Computed values

formula & symmetry & system & theory & near-Fermi-level density of states (DOS, window half-width ≈ 0.4 eV) [states/eV per atom] \\
\hline
Sr$_{2}$CaNbO$_{6}$ & P2$_{1}$/c & neutral missing O atom (v$_{O}$) (site 1 of 3), 40-atom cell & WC & 0.730 \\